Simulation summary

Within r2SCAN meta-GGA, hexagonal VW3C4 (space group P6_3/mmc, #194) is found to have a G-modulus of 249 GPa and an elastic modulus of 612 GPa.